Computed values

Within DFT (r2SCAN), an O atom (bonded to 1 Ga and 2 Zn; 3.95 Å from the defect) at an O vacancy (charge +2; the missing O was bonded to 1 In and 2 Ga; nearest metals In at 2.0 Å, Ga at 2.7 Å, Ga at 3.0 Å, Ga at 3.2 Å and Ga at 3.7 Å) in low-density amorphous structure of InGaZnO$_{4}$ at 4.75 grams per cubic centimetre (remark: such values missed their lab check; a learned potential made the glass; includes a lasting rearrangement of the glass) is found to have a C_Q (e²qQ/h) of ¹⁷O of 3.99 MHz and an EFG asymmetry parameter η of 0.47.